Calculated properties

1. Tl2GaGe2Si2BO12 (I-4): HSE06 hybrid DFT computed band-gap energy 5.37 eV
2. Ag3CuSi2Te6 (P-1): HSE06 hybrid DFT computed band-gap energy 1.33 eV
3. YAgSnSe3 (P3m1): HSE06 hybrid DFT computed band-gap energy 1.52 eV
4. PtSnO4 (Pnma): HSE06 hybrid DFT computed band-gap energy 2.49 eV